DFT results

Within DFT-r2SCAN, the In6Cu7 (10-11) surface (space group R-3m, rhombohedral) (4.4 Å film) is found to have a density of states within about 0.2 eV of the Fermi level of 0.467 states/eV per atom.

Within DFT-PBEsol, the Zn2Cu3Mg (10-10) surface (space group P6_3/mmc, hexagonal) (7.2 Å film) is found to have a density of states within about 0.2 eV of the Fermi level of 0.306 states/eV per atom.

Within OFR2, Ga2AgPd2Sc (space group P-3m1, trigonal) is found to have a density of states within about 0.2 eV of the Fermi level of 0.421 states/eV per atom.

the CoIr3 (100) surface (space group I4/mmm, tetragonal) (3.7 Å film) was studied in DFT (LDA), where its density of states within about 0.2 eV of the Fermi level equals 1.935 states/eV per atom, its spin polarisation near the Fermi level equals -15.30 % and its largest spin moment on one atom equals 1.609 μB.

Within DFT-PBEsol, the BaSi2 (10-11) surface (space group P6/mmm, hexagonal) (14.5 Å film) is found to have a density of states within about 0.2 eV of the Fermi level of 0.443 states/eV per atom.

Within DFT-PBEsol, the (11-20) surface of TiIrGe (space group P-6m2) (6.4 Å film) is found to have a density of states within about 0.2 eV of the Fermi level of 0.894 states/eV per atom.

the CuAu4 (101) surface (space group I4/mmm, tetragonal) (8.5 Å film) was studied in DFT-r2SCAN, where its density of states within about 0.2 eV of the Fermi level equals 0.295 states/eV per atom.

the Ti5C4O (001) surface (space group Immm, orthorhombic) (22.8 Å film) was studied in DFT-r2SCAN, where its density of states within about 0.2 eV of the Fermi level equals 0.256 states/eV per atom.

A (001) slab of linzhiite (FeSi2) (20.4 Å film) was studied in DFT-r2SCAN, where its density of states within about 0.2 eV of the Fermi level equals 0.379 states/eV per atom.

Within DFT-PBEsol, Zn4Sr2Ba (space group Immm, orthorhombic) is found to have a density of states within about 0.2 eV of the Fermi level of 0.818 states/eV per atom, a shear modulus (Hill average) of 10.41 GPa, a Young's modulus (Hill average) of 27.85 GPa, a Poisson's ratio (Hill average) of 0.338, a longitudinal speed of sound in a polycrystal of 2.989 km/s and a transverse speed of sound in a polycrystal of 1.479 km/s.

A slab model of the (001) surface of MoNb2Ti4 (about 12 Å thick ({11-20} on the underlying hexagonal axes), with V for the outermost Nb) was studied in DFT-HSE06, where its density of states within about 0.2 eV of the Fermi level equals 1.042 states/eV per atom.

Within r²SCAN+D3(BJ), a nanosheet of BiTeSe4 (space group P-1, triclinic) (2 layers) (remark: doubtful: the cells may differ in a second way, such as a distortion that only some of them made, so their differences needn't come from the stated change) is found to have a density of states within about 0.2 eV of the Fermi level of 0.455 states/eV per atom.

the Ir5WV4 (101) surface (space group P4/mmm, tetragonal) (10.8 Å film) was studied in DFT-HSE06 (remark: doubtful: the cells may differ in a second way, such as a distortion that only some of them made, so their differences needn't come from the stated change), where its density of states within about 0.2 eV of the Fermi level equals 0.563 states/eV per atom.

Within MGGAC, the FeRuLaSi2 (100) surface (space group I-4m2, tetragonal) (8.2 Å film) is found to have a density of states within about 0.2 eV of the Fermi level of 0.517 states/eV per atom, a spin polarisation near the Fermi level of 1.28 % and a largest spin moment on one atom of 2.668 μB.

Within DFT-r2SCAN, the Mo4Ta5 (100) surface (space group I4/mmm, tetragonal) (4.8 Å film) is found to have a density of states within about 0.2 eV of the Fermi level of 0.936 states/eV per atom.

Within DFT-r2SCAN, the SnCu3 (111) surface (space group Pm-3m, cubic) (8.8 Å film) is found to have a density of states within about 0.2 eV of the Fermi level of 0.411 states/eV per atom.

Within r²SCAN+SOC, the WU2 (100) surface (space group I4/mmm, tetragonal) (5.1 Å film) is found to have a density of states within about 0.2 eV of the Fermi level of 2.764 states/eV per atom.

the Ir5Ru (100) surface (space group Cmmm, orthorhombic) (5.7 Å film) was studied in r²SCAN+SOC, where its density of states within about 0.2 eV of the Fermi level equals 1.150 states/eV per atom.

the ULi2N2 (11-20) surface (space group P-3m1, trigonal) (6.9 Å film) was studied in DFT-r2SCAN, where its density of states within about 0.2 eV of the Fermi level equals 0.300 states/eV per atom, its spin polarisation near the Fermi level equals 99.97 % and its largest spin moment on one atom equals 1.902 μB.

the BiPdMg2 (110) surface (space group P4/mmm, tetragonal) (7.0 Å film) was studied in DFT-PBEsol, where its density of states within about 0.2 eV of the Fermi level equals 0.277 states/eV per atom.

the GaCuV2 (010) surface (space group P2_1/m, monoclinic) (6.2 Å film) was studied in DFT-PBEsol, where its density of states within about 0.2 eV of the Fermi level equals 0.853 states/eV per atom.

Within DFT-PBEsol, the CuHf2Si4 (001) surface (space group Cmcm, orthorhombic) (3.6 Å film) is found to have a density of states within about 0.2 eV of the Fermi level of 0.574 states/eV per atom.

Within r²SCAN+rVV10+SOC, the Pd2Pt3Ba8 (110) surface (space group C2/m, monoclinic) (7.6 Å film) is found to have a density of states within about 0.2 eV of the Fermi level of 0.618 states/eV per atom.

The (100) surface of YPdBi2 (space group P4/nmm) (6.9 Å film) was studied in vdW-DF3-opt2 (remark: doubtful), where its density of states within about 0.2 eV of the Fermi level equals 0.696 states/eV per atom.

Within DFT-PBEsol, Zn4Sc3Si2 (space group P-62m, hexagonal) is found to have a density of states within about 0.2 eV of the Fermi level of 0.358 states/eV per atom, a shear modulus (Hill average) of 77.96 GPa, a Young's modulus (Hill average) of 187.4 GPa, an elastic constant C11 of 193.8 GPa, an elastic constant C12 of 49.77 GPa and an elastic constant C13 of 67.17 GPa.

Within r²SCAN+D3(BJ)-ATM, the V5Si (010) surface (space group Cmmm, orthorhombic) (12.2 Å film) is found to have a density of states within about 0.2 eV of the Fermi level of 1.063 states/eV per atom.

Within r²SCAN-L, the Sc2SbSe (001) surface (space group Pnma, orthorhombic) (20.2 Å film) is found to have a density of states within about 0.2 eV of the Fermi level of 0.769 states/eV per atom.

Within DFT (LDA), the HfGe2 (0001) surface (space group P6_222, hexagonal) (7.0 Å film) (remark: doubtful) is found to have a density of states within about 0.2 eV of the Fermi level of 0.693 states/eV per atom.

The (110) surface of quaternary Heusler MnRhCoSn (space group F-43m) (8.6 Å film) was studied in DFT-r2SCAN, where its density of states within about 0.2 eV of the Fermi level equals 0.453 states/eV per atom, its spin polarisation near the Fermi level equals 12.21 % and its largest spin moment on one atom equals 4.076 μB.

Within DFT-PBEsol, a slab model of the (100) surface of Cu8Au2Ge (about 13 Å thick (on the ordered crystal's own axes)) is found to have a density of states within about 0.2 eV of the Fermi level of 0.354 states/eV per atom.

the MgCa4 (001) surface (space group P-42_1c, tetragonal) (15.4 Å film) was studied in WC (remark: doubtful), where its density of states within about 0.2 eV of the Fermi level equals 1.095 states/eV per atom.

the Ag3Au2Mg2 (100) surface (space group C2/m, monoclinic) (8.8 Å film) was studied in DFT-r2SCAN, where its density of states within about 0.2 eV of the Fermi level equals 0.298 states/eV per atom.